DFT results

When a free-standing (001) film of 6 cation layers cut from polar orthorhombic (Pca21) ZrO2 (polar axis c, 1×2 cell, with 3 × (F⁻ added on the positive face and O replaced by F on the negative face) per 53 Å² cell) is calculated with HSE06 on r2SCAN+rVV10 geometries (remark: not checked against measurements; it may have no barrier to the lower form; only metastable), the electron potential energy in vacuum outside the positive polar surface minus that outside the negative one is -0.27 eV.
We ran LDA on r2SCAN+rVV10 geometries on a freestanding Hf₀.₅Zr₀.₅O₂ membrane with (101) faces and 12 cation layers, derived from the polar oIII polymorph (Pca2_1) (polar axis: c, ordering: alternate Hf/Zr planes, supercell: 1×2, O²⁻ transferred from negative to positive face: 1 per 74 Å²) (remark: not checked against measurements) and found that its electron potential energy in vacuum outside the positive polar surface minus that outside the negative one is 0.56 eV.
When a freestanding HfO₂ membrane with (011) faces and 8 cation layers, derived from the polar oIII polymorph (Pca2_1) (polar axis along c, each face with 1 × (2 N substituted for 3 O) per 37 Å² surface cell) is calculated with PBEsol on r2SCAN+rVV10 geometries (remark: not checked against measurements), the electron potential energy in vacuum outside the positive polar surface minus that outside the negative one is -0.62 eV.